ωB97M-V//ωB97X-D3(BJ) run on gas-phase dissociative electron attachment e⁻ + Ni(MeCp)H → Ni(MeCp) + H⁻ (remark: not checked against measurements) finished: thermochemical reaction threshold ΔE(0 K) = 2.06 eV
ωB97M-V//ωB97X-D3(BJ) run on the gas-phase dissociative ionization e⁻ + HfCl3 → HfCl2 + Cl⁺ + 2 e⁻ (remark: not checked against measurements) finished: thermochemical reaction threshold ΔE(0 K) = 18.03 eV